DFT results

Q: What does r²SCAN+rVV10 give for a gain peak (mostly the symmetric C-H stretch of CH3 bonded to N) in the infrared difference spectrum (after less before, reacting groups only, field normal to the surface, 20 cm-1 line width) of the step Hf(NEtMe)4 → Hf(NEtMe)3* + NEtMe* on bare α-quartz SiO2(0001), closed by siloxane bridges (1.4 nm² cell) (remark: not checked against measurements; the product may have lower forms)?
A: The infrared intensity gained (per cell, as that of one line of the same height) is 38 km/mol.